First-principles data

tetragonal MgRu$_2$Ge$_2$ (#139) | GGA-PBEsol | resistivity times mean free path, ρλ (in the basal plane) 26.69 10⁻¹⁶ Ω m² | resistivity times mean free path, ρλ (along c) 69.67 10⁻¹⁶ Ω m² | Poisson's ratio (Hill average) 0.387 | longitudinal speed of sound in a polycrystal 5.032 km/s | transverse speed of sound in a polycrystal 2.163 km/s | elastic Debye temperature 284.2 K